Simulation summary

Crystal	Space group	Case	experiment	Method	Remark	Result
amorphous In-Ga-Zn oxide (In:Ga:Zn = 1:4:1)	-	O atom (bonded to 3 Ga at 1.89 to 1.93 Å), defect-free, quenched sample 1	-	r2SCAN with semicore states	such values missed their lab check; a learned potential made the glass	quadrupole coupling C_Q of ¹⁷O 6.57 MHz
Nd-doped m-Hf0.5Zr0.5O2 (P21/c), 18.8 cat% Nd, with 4.69% compensating O vacancies	-	stress-free, one quasi-random Hf13Zr13Nd6O61 cell	-	DFT (LDA)	not checked against measurements; a more distorted form of the stress-free monoclinic phase is lower	mean optical permittivity 4.97
gaseous Fe(C4H6)(CO)	-	name: (butadiene)(carbonyl)iron	-	B2GP-PLYP-D3(BJ)//ωB97X-D3(BJ)	not checked against measurements; the double hybrid and the other functionals disagree; spin-contaminated	adiabatic electron affinity 0.13 eV
the gas-phase ion-pair formation e⁻ + GeMe3(SiCl3) → GeMe3⁺ + SiCl3⁻ + e⁻	-	-	-	ωB97M-V//ωB97X-D3(BJ)	not checked against measurements	thermochemical threshold energy at 0 K 6.58 eV
Pca21-phase Hf0.5Zr0.5O2 doped with 3.12% Y and 3.12% Sc (cation-site basis) and containing 1.56% compensating O vacancies (O-site basis)	-	stress-free, one quasi-random Hf15Zr15YScO63 cell, uniform polarization reversal through the tetragonal structure	-	DFT-PBEsol	not checked against measurements	switching barrier 45.1 meV per formula unit; energy of the reversed state relative to the start, with the dopants left in place 9.3 meV per formula unit; spontaneous polarization (half the charge switched along c) 50.3 μC/cm²
tetragonal Mo2B	-	-	-	rev-vdW-DF2	-	shortest B-B distance 2.381 Å; shortest B-Mo distance 2.375 Å; shortest Mo-Mo distance 2.650 Å
zinc-blende BAs	-	point defect P_B, neutral, 1e20 defects/cm³	-	r2SCAN + T-matrix and Boltzmann transport	this method missed its lab check; rough, as its electronic state depends on the k-points	mean phonon-defect scattering rate from the force-constant change alone (1.5 THz) 11 ns⁻¹; mean phonon-defect scattering rate from the force-constant change alone (2 THz) 180 ns⁻¹; mean phonon-defect scattering rate from the force-constant change alone (3 THz) 170 ns⁻¹; mean phonon-defect scattering rate from the force-constant change alone (4 THz) 75 ns⁻¹; mean phonon-defect scattering rate from the force-constant change alone (6 THz) 67 ns⁻¹; mean phonon-defect scattering rate from the force-constant change alone (8 THz) 62 ns⁻¹
diamond cubic Si	-	point defect Si_i, charge -1, spin 1/2, about C2v symmetry, nucleus: Si with 4 Si at 2.35 to 2.37 Å, 2.95 Å from the atom with the most spin, mean of 4 alike	-	r2SCAN on HSE06 geometries	probably depends on the cell's size; sensitive to the k-mesh; the isotropic part lacks core polarization	isotropic ²⁹Si hyperfine coupling a -91.9 MHz; axial ²⁹Si hyperfine coupling b (A∥ = a + 2b) -2.27 MHz
the aqueous equilibrium [Ru(H2O)6]³⁺ + C7H4O3²⁻ ⇌ [Ru(C7H4O3)(H2O)4]⁺ + 2 H2O	-	ligand, in any protonation state: salicylate	-	ωB97M-V/SMD//B3LYP-D4 with 12 explicit outer waters	this method missed its lab check; the method's mean absolute error on like measurements is 1.8 log units	log10 of the binding constant at 25 °C 18.4; standard Gibbs energy of reaction at 25 °C -104.8 kJ/mol
hydroxylated m-HfO2(-111) with 2.3 terminal and 2.3 bridging OH groups per nm²	-	band of the antisymmetric W-F stretch of F bonded to W (one mode per cell) at the reacting site after the step O-H* + WF6 → O-WF5* + HF, 1.3 nm² cell	-	DFT-PBEsol	such values missed their lab check in r2SCAN+rVV10; the product may have lower forms	harmonic wavenumber 640 cm-1
2H-MoS2	P63/mmc	Na on Mo's site	-	DD-RSH-CAM	-	highest stable charge 0.00 e
amorphous Si3N4 with 4.3 NH2 and 4.3 NH per nm²	-	reaction N-H* + SiH3Cl → N-SiH2Cl* + H2, 1.16 nm² cell, gas at 10 Pa	-	transition-state theory on ωB97M-V//r2SCAN+rVV10	r2SCAN+rVV10 missed its lab check on sticking probabilities; its edge-sharing tetrahedra may be unusually reactive; one patch of a glass that a learned potential made; other bonds change too; the slab has a lower form; with estimated vibrations	log10 of the rate constant of the reaction from the adsorbed state in s⁻¹ (250 °C) -2.6
gas-phase reaction MoF(OH)4 → MoF(OH)3 + OH	-	-	-	a collision-limit estimate on ωB97M-V//PBE0-D3(BJ)	not checked against measurements	log10 of an upper bound on the high-pressure rate constant in s⁻¹ (200 °C) -18.2; log10 of an upper bound on the high-pressure rate constant in s⁻¹ (300 °C) -11.9; log10 of an upper bound on the high-pressure rate constant in s⁻¹ (400 °C) -7.5
atomic chlorine adsorbed as a layer on Rh(211)	-	1.07 nm² cell	-	rev-vdW-DF2	the surface itself rearranges	work function (15.0 per nm²) 6.77 eV; mean Bader charge per adsorbate (15.0 per nm²) -0.28 e
rutile TiO2:Ga (3 Ga_Ti + 1 Ga_i per 16 f.u.)	-	lowest arrangement found, stress-free, space group P1	-	r2SCAN+rVV10	not checked against measurements; the rutile cell can't hold a distortion that may lower it	mean bond length of Ga 1.970 Å; shortest bond of Ga 1.858 Å; effective coordination number of Ga 5.9; mean bond length of Ti 1.929 Å; shortest bond of Ti 1.790 Å; effective coordination number of Ti 5.3
bare (110)-oriented tungsten surface	-	C atom (bonded to 3 H and C; one of 2 alike) of intact adsorbed iPrOH, coverage 0.88 per nm²	-	r2SCAN+rVV10	-	bond length C-H 1.09 Å; bond length C-C 1.51 Å; height above the adsorbate-free surface's top heavy atom 4.0 Å
amorphous InGaZnO4	-	In atom (bonded to 5 O; to 6 O without the defect; 2.56 Å from the defect) at an O vacancy holding two H (charge 0; as two H on metals; the missing O was bonded to 3 In and 1 Ga; nearest metals Ga at 1.7 Å, In at 2.1 Å, In at 2.3 Å, In at 2.6 Å and Zn at 3.4 Å)	-	LAK on r2SCAN geometries	such values missed their lab check, which had only other elements; a learned potential made the glass	quadrupole coupling C_Q of ¹¹⁵In 145 MHz
surface reaction SiH3SiH_ads → SiH3_ads + SiH_ads on NiSi2(111), Si termination	-	-	-	rev-vdW-DF2	not checked against measurements	reaction energy (each species adsorbed separately) -0.28 eV
BOC(CH3)(CHC(CH3)(O))* → acac* + B* on the Ru(10-11) surface	-	acac: acetylacetonate	-	harmonic transition-state theory on optB88-vdW//rev-vdW-DF2	the same calculation in rev-vdW-DF2 missed its lab check on barriers; the barrier may be too low, as DFT didn't follow the whole path	log10 of the forward rate constant in s⁻¹ (200 °C) 1.2; log10 of the forward rate constant in s⁻¹ (300 °C) 3.2; log10 of the forward rate constant in s⁻¹ (400 °C) 4.6; log10 of the backward rate constant in s⁻¹ (300 °C, per site at unit coverages) 3.2
AlN (wurtzite), Ga content 16.7% and Gd content 16.7% of cation sites	-	stress-free, one quasi-random Al32Ga8Gd8N48 cell	-	DFT-HSE06	-	longitudinal sound speed along c at open circuit 8.06 km/s
H2O2 adsorbed on Cu(111)	-	-	-	optB88-vdW//rev-vdW-DF2	the same calculation in rev-vdW-DF2 missed its lab check on binding energies	harmonic free energy of adsorption at 10 Pa (200 °C) 0.65 eV; harmonic free energy of adsorption at 10 Pa (300 °C) 0.86 eV; harmonic free energy of adsorption at 10 Pa (400 °C) 1.07 eV
interstitial N at the metastable form of the coincidence interface of C54 TiSi2(001) with N-terminated TiN(111)	-	one solute atom per 1.38 nm², matched at 7:19 surface cells, rotated by 4.2°, TiN strained by -3.1% and -3.6%, with a the shortest axis and c the longest	-	RPBE	the same calculation in r2SCAN missed its lab check; an idealized interface, with no sites tried inside the TiN; the clean interface may be only metastable; the fracture surfaces are metastable; the host has moments that may be an artifact; the conductor would break within itself first	Rice-Wang change in the work of separation per solute atom (negative if embrittling) (solute on the TiSi2 fracture surface) -2.67 eV
AlN(0001) slab in which three of every four top aluminum atoms carry NH2 and the fourth carries NH3	-	MoCl5 adsorbed, 1.00 nm² cell	-	r2SCAN+rVV10	not checked against measurements; includes a surface proton's move; the polar slab has an unscreened field	molecular adsorption energy (negative if bound) -1.38 eV
CsCl-type CaPd	Pm-3m	-	a = 3.518 Å (cP2)	DFT-r2SCAN	-	lattice constant a 3.504 Å